[ωB97X-D3(BJ)] the transition state of the gas-phase oxidative addition Ni(PF3)3 + HI → NiHI(PF3)3, singlet path, step 2 of 2: I-H distance (bond that the reaction breaks) = 2.04 Å, I-H Mayer bond order (bond that the reaction breaks) = 0.31, Ni-I distance (bond that the reaction forms) = 2.51 Å, Ni-I Mayer bond order (bond that the reaction forms) = 0.77, Ni-H distance (bond that the reaction forms) = 1.49 Å, Ni-H Mayer bond order (bond that the reaction forms) = 0.55
[ωB97X-D3(BJ)] homogeneous gas reaction in which CuCl oxidatively adds HI to afford CuHClI (remark: a species has a lower, rearranged form; a species is a high-lying triplet, not what would really form): I-H distance (broken bond, in the product) = 3.27 Å, I-H Mayer bond order (broken bond, in the product) = 0.04, Cu-I distance (new bond in the product) = 2.53 Å, Cu-I Mayer bond order (new bond in the product) = 0.65, Cu-H distance (new bond in the product) = 1.49 Å, Cu-H Mayer bond order (new bond in the product) = 0.87
[ωB97X-D3(BJ)] the gas-phase oxidative addition Ru(C6H6) + HI → RuH(C6H6)I: I-H distance (broken bond, in the product) = 2.91 Å, I-H Mayer bond order (broken bond, in the product) = 0.03, Ru-I distance (new bond in the product) = 2.56 Å, Ru-I Mayer bond order (new bond in the product) = 1.02, Ru-H distance (new bond in the product) = 1.60 Å, Ru-H Mayer bond order (new bond in the product) = 0.91
[ωB97X-D3(BJ)] transition state of the gas-phase oxidative addition Ir(MeCp) + HI → IrH(MeCp)I, S = 1 pathway: I-H distance (breaking bond) = 1.64 Å, I-H Mayer bond order (breaking bond) = 0.88, Ir-I distance (forming bond) = 2.58 Å, Ir-I Mayer bond order (forming bond) = 0.64, Ir-H distance (forming bond) = 2.54 Å, Ir-H Mayer bond order (forming bond) = 0.09